Computed values

PBEsol run on Zr2NbRh2 (Immm, No. 71) finished: frequency of the lowest Γ-point optical mode (negative values denote imaginary frequencies) = 82.54 1/cm
MACE-MPA-0 (machine-learned potential) run on CuAgP2O4 (P1, No. 1) finished: frequency of the lowest Γ-point optical mode (negative values denote imaginary frequencies) = 48.01 1/cm
MACE-MPA-0 (machine-learned potential) run on ZrMoN2 (P4/mmm, No. 123) finished: frequency of the lowest Γ-point optical mode (negative values denote imaginary frequencies) = -114.5 1/cm
r2SCAN run on LiMnBi (P4/nmm, No. 129) (remark: not the ground state) finished: frequency of the lowest Γ-point optical mode (negative values denote imaginary frequencies) = 48.12 1/cm
PET-OMAD-S (machine-learned potential) run on rorisite (CaFCl) (P4/nmm) finished: frequency of the lowest Γ-point optical mode (negative values denote imaginary frequencies) = 140.8 1/cm
PET-OMat-S (machine-learned potential) run on NbCoAl5 (P4/mmm) finished: frequency of the lowest Γ-point optical mode (negative values denote imaginary frequencies) = 161.8 1/cm
PBEsol run on beta-beryllium oxide, -0.5% equibiaxial strain in (001) finished: frequency of the lowest Γ-point optical mode (negative values denote imaginary frequencies) = 178.6 1/cm, average high-frequency dielectric constant = 3.045, isotropically averaged refractive index n(λ → ∞) = 1.745, birefringence (ne − no) = -0.013 [observed: unstrained BeO (P63mc): electronic permittivity = 2.95 (square of refractive index), refractive index = 1.73; unstrained BeO (bromellite, P63mc): size of the birefringence = 0.015 (at 589 nm)]
Stillinger-Weber (force field) run on ordered CdSe0.5Te0.5 (P-4m2, No. 115), under uniaxial strain of +3% in the [100] direction, other dimensions fixed finished: frequency of the lowest Γ-point optical mode (negative values denote imaginary frequencies) = 86.50 1/cm